{"compound": "Ge in place of one Si atom 4.4 Å below the Si-terminated tetragonal MoSi2(112) surface", "method": "rev-vdW-DF2", "remark": "this method missed its lab check on pure metals", "E_sub (Ge replacing Si, solid Ge and Si as references) [eV]": 0.58}
{"compound": "layer of H adatoms on the (111) surface of Al₃Sc with mixed Al-Sc termination", "system": "1.16 nm² surface supercell", "method": "r2SCAN+rVV10//rev-vdW-DF2", "remark": "not checked against measurements", "mean formation energy per adsorbate at 23.2 per nm², against H₂(g) [eV]": -0.03}